Simulation summary

a-AlSiO (atomic ratio Al:Si:O = 25:12.5:62.5), Y replacing Al, mean over sites by hybrid DFT (HSE06) (remark: this method failed its lab check; a learned potential made the glass; HSE06 spreads holes too much in silica; the carrier often lies away from the defect) -> (0/−) level relative to the valence band maximum 5.65 eV, (0/−) level's depth below the conduction band minimum 0.09 eV
a-AlO (atomic ratio Al:O = 40:60), Fe in an interstitial position, mean over sites by hybrid DFT (HSE06) (remark: this method failed its lab check; a learned potential made the glass) -> (3+/2+) level relative to the valence band maximum 1.06 eV, (3+/2+) level's depth below the conduction band minimum 4.41 eV, (2+/+) level relative to the valence band maximum 3.71 eV, (2+/+) level's depth below the conduction band minimum 1.75 eV, (+/0) level relative to the valence band maximum 4.83 eV, (+/0) level's depth below the conduction band minimum 0.63 eV